Compound  System  Functional  Remark  Result
amorphous oxide of In and Zn in the atomic ratio 1:2  O atom (neighbours Zn at 1.99 Å (which has 4 O), Zn at 2.01 Å (4 O), Zn at 2.01 Å (4 O), In at 2.08 Å (4 O); 2.63 Å from the defect) at an O vacancy (charge 0; the missing O was bonded to 2 In and 1 Zn; nearest metals In at 1.6 Å, Zn at 1.6 Å, In at 2.1 Å, Zn at 2.9 Å and Zn at 3.2 Å), broadened by 1 eV, energy scale aligned to the experimental peak of ZnO  r²SCAN with half a core hole  not checked against measurements; a learned potential made the glass  σ_abs at the only O K-edge peak 1.37 Mb
amorphous oxide of Ga and Zn in the atomic ratio 1:2  O atom (neighbours Zn at 1.94 Å (which has 4 O), Ga at 1.95 Å (5 O), Zn at 2.00 Å (5 O), Zn at 2.06 Å (5 O)), quenched, defect-free, sample ID 3, 1 eV broadening applied, energy calibrant: measured ZnO peak  r²SCAN with half a core hole  not checked against measurements; a learned potential made the glass  cross section at the 1st of 2 maxima in the O K-edge NEXAFS spectrum 1.25 Mb; O K-edge absorption cross section at the 2nd of 2 peaks 0.90 Mb
amorphous oxide of Ga and Zn in the atomic ratio 2:1  O atom (neighbours Ga at 1.84 Å (which has 3 O), Zn at 1.86 Å (3 O), Zn at 1.93 Å (4 O); 2.34 Å from the defect) at an O vacancy (charge 0; the missing O was bonded to 2 Ga and 1 Zn; nearest metals Ga at 1.5 Å, Ga at 1.6 Å, Zn at 2.4 Å, Zn at 3.1 Å and Ga at 3.2 Å), broadened by 1 eV, energy scale aligned to the experimental peak of ZnO  r²SCAN with half a core hole  not checked against measurements; a learned potential made the glass  cross section at the 1st of 2 maxima in the O K-edge NEXAFS spectrum 1.06 Mb; O K-edge absorption cross section at the 2nd of 2 peaks 0.66 Mb
amorphous In-Ga-Zn oxide (In:Ga:Zn = 1:4:1)  O atom (neighbours Ga at 1.89 Å (which has 4 O), Ga at 1.94 Å (4 O), Ga at 2.00 Å (6 O), Zn at 2.26 Å (5 O)), defect-free, quenched sample 8, 1 eV broadening, energy scale calibrated to ZnO's measured peak  r²SCAN with half a core hole  not checked against measurements; a learned potential made the glass  cross section at the 1st of 3 maxima in the O K-edge NEXAFS spectrum 1.16 Mb; O K-edge absorption cross section at the 2nd of 3 peaks 1.16 Mb; O K-edge XANES peak cross-section (peak 3 of 3) 0.41 Mb
amorphous oxide of In and Zn in the atomic ratio 2:1  O atom (neighbours Zn at 1.90 Å (which has 4 O), In at 2.10 Å (5 O), In at 2.15 Å (6 O)), quenched, defect-free, sample ID 2, 1 eV broadening applied, energy calibrant: measured ZnO peak  r²SCAN with a full core hole  not checked against measurements; a learned potential made the glass  cross section at the 1st of 2 maxima in the O K-edge NEXAFS spectrum 1.03 Mb; O K-edge absorption cross section at the 2nd of 2 peaks 0.76 Mb
amorphous In-Zn oxide (In:Zn = 1:5)  O atom (neighbours Zn at 1.89 Å (which has 3 O), Zn at 1.94 Å (3 O), Zn at 1.99 Å (4 O), In at 2.23 Å (6 O); 3.45 Å from the defect) at an O vacancy (charge +2; the missing O was bonded to 4 Zn; nearest metals Zn at 2.1 Å, Zn at 2.5 Å, Zn at 2.6 Å, Zn at 2.7 Å and Zn at 3.7 Å), 1 eV broadening, energy scale calibrated to ZnO's measured peak  r²SCAN with half a core hole  not checked against measurements; a learned potential made the glass; includes a lasting rearrangement of the glass  cross section at the 1st of 3 maxima in the O K-edge NEXAFS spectrum 0.96 Mb; O K-edge absorption cross section at the 2nd of 3 peaks 1.16 Mb; O K-edge XANES peak cross-section (peak 3 of 3) 0.71 Mb
a-InGaZnO4 (low density, 5.24 g/cc)  O atom (neighbours Zn at 1.95 Å (which has 4 O), Zn at 1.96 Å (3 O), Zn at 2.05 Å (3 O), In at 2.13 Å (5 O); 3.35 Å from the defect) at an O vacancy (charge 0; the missing O was bonded to 1 In and 2 Zn; nearest metals Zn at 1.6 Å, In at 1.8 Å, Zn at 2.1 Å, Zn at 3.8 Å and In at 4.0 Å), broadened by 1 eV, energy scale aligned to the experimental peak of ZnO  r²SCAN with a full core hole  not checked against measurements; a learned potential made the glass  cross section at the 1st of 4 maxima in the O K-edge NEXAFS spectrum 0.98 Mb; O K-edge absorption cross section at the 2nd of 4 peaks 0.72 Mb; O K-edge XANES peak cross-section (peak 3 of 4) 0.69 Mb; peak absorption cross section σ_peak at the oxygen K edge (4th peak out of 4) 0.50 Mb
amorphous oxide of In and Zn in the atomic ratio 1:1  O atom (neighbours Zn at 1.93 Å (which has 4 O), In at 2.03 Å (4 O), Zn at 2.05 Å (5 O), Zn at 2.08 Å (4 O); 2.42 Å from the defect) at an O vacancy (charge +2; the missing O was bonded to 2 In and 2 Zn; nearest metals In at 2.4 Å, In at 2.7 Å, Zn at 2.7 Å, Zn at 2.7 Å and Zn at 2.7 Å), broadened by 1 eV, energy scale aligned to the experimental peak of ZnO  r²SCAN with half a core hole  not checked against measurements; a learned potential made the glass  cross section at the 1st of 2 maxima in the O K-edge NEXAFS spectrum 1.14 Mb; O K-edge absorption cross section at the 2nd of 2 peaks 0.70 Mb